DFT results

AuAg7Ca2P4 [Pm, #6] by r2SCAN meta-GGA -> density of states N(E) averaged over approximately EF ± 0.4 eV 0.146 states/eV per atom